Calculated properties

When the formation of the SnBr⁺/Br⁻ ion pair in electron collisions with free SnBr2 molecules is calculated with ωB97M-V//ωB97X-D3(BJ) (remark: not checked against measurements), the thermochemical threshold energy at 0 K is 7.11 eV.
When the gas-phase ion-pair formation e⁻ + SiMe(OMe) → Si(OMe)⁺ + CH3⁻ + e⁻ is calculated with r2SCAN-D4//ωB97X-D3(BJ) (remark: not checked against measurements), the thermochemical threshold energy at 0 K is 9.42 eV.
We ran r2SCAN-D4//ωB97X-D3(BJ) on the gas-phase dissociative ionization e⁻ + NEt → C2H5 + N⁺ + 2 e⁻ (parent molecule: ethylnitrene) (remark: not checked against measurements) and found that its thermochemical threshold energy at 0 K is 17.87 eV.
When the gas-phase dissociative electron attachment e⁻ + Hf(NMe2)3(OMe) → Hf(NMe2)3 + OCH3⁻ is calculated with ωB97M-V//ωB97X-D3(BJ) (remark: not checked against measurements), the thermochemical threshold energy at 0 K is 3.84 eV.
We ran PBE0-D3(BJ)//ωB97X-D3(BJ) on the capture of a free electron by vapor-phase Si(SH)4 with dissociation to Si(SH)3⁻ + SH (remark: not checked against measurements) and found that its thermochemical threshold energy at 0 K is 1.45 eV.
When the gas-phase electron-impact dissociative ionization Ta(CF3)F4 + e⁻ → Ta(CF3)F3⁺ (rearranged) + F + 2e⁻ is calculated with PBE0-D3(BJ)//ωB97X-D3(BJ) (remark: not checked against measurements), the thermochemical threshold energy at 0 K is 12.63 eV.
We ran r2SCAN-D4//ωB97X-D3(BJ) on the gas-phase ion-pair formation e⁻ + Si(OMe)2(OtBu) → Si(OMe)2⁺ + OtBu⁻ + e⁻ (remark: not checked against measurements) and found that its thermochemical threshold energy at 0 K is 9.55 eV.
When the gas-phase dissociative ionization e⁻ + MoCl3(NCMe)2 → MoCl2(NCMe)2 + Cl⁺ + 2 e⁻ (NCMe: acetonitrile) is calculated with PBE0-D3(BJ)//ωB97X-D3(BJ) (remark: not checked against measurements), the thermochemical threshold energy at 0 K is 16.37 eV.
When the gas-phase dissociative ionization e⁻ + GeMe3(OSiH3) → GeMe3⁺ + SiH3O + 2 e⁻ is calculated with ωB97M-V//ωB97X-D3(BJ) (remark: not checked against measurements), the thermochemical threshold energy at 0 K is 11.03 eV.
We ran r2SCAN-D4//ωB97X-D3(BJ) on the gas-phase dissociative electron attachment e⁻ + ZrH(NHMe)3 → ZrH(NHMe)2⁻ + NHMe (remark: not checked against measurements) and found that its thermochemical threshold energy at 0 K is 3.75 eV.
We ran B2GP-PLYP-D3(BJ)//ωB97X-D3(BJ) on the polar dissociation of an isolated Mo(CO)2(PF3) molecule to Mo(CO)(PF3)⁻ and CO⁺ by electron impact (remark: not checked against measurements) and found that its thermochemical threshold energy at 0 K is 15.31 eV.
When the gas-phase dissociative ionization e⁻ + TaCl4(OH) → TaCl4 + OH⁺ + 2 e⁻ is calculated with r2SCAN-D4//ωB97X-D3(BJ) (remark: not checked against measurements), the thermochemical threshold energy at 0 K is 17.41 eV.
When the gas-phase dissociative ionization e⁻ + BH3(NCMe) → BH3⁺ + MeCN + 2 e⁻ (NCMe: acetonitrile) is calculated with CCSD(T)//ωB97X-D3(BJ) (remark: not checked against measurements), the thermochemical threshold energy at 0 K is 12.77 eV.
When the gas-phase dissociative electron attachment e⁻ + pyrrole → C4H4N⁻ (SMILES C1=C[N]C=C1) + H is calculated with ωB97M-V//ωB97X-D3(BJ) (remark: not checked against measurements), the thermochemical threshold energy at 0 K is 1.94 eV.
When the gas-phase dissociative electron attachment e⁻ + C6H5F → Ph + F⁻ (parent molecule: fluorobenzene) is calculated with ωB97M-V//ωB97X-D3(BJ) (remark: not checked against measurements), the thermochemical threshold energy at 0 K is 2.18 eV.
We ran ωB97M-V//ωB97X-D3(BJ) on the gas-phase dissociative ionization e⁻ + PCl2(SH) → PCl(SH)⁺ + Cl + 2 e⁻ (remark: not checked against measurements) and found that its thermochemical threshold energy at 0 K is 11.14 eV.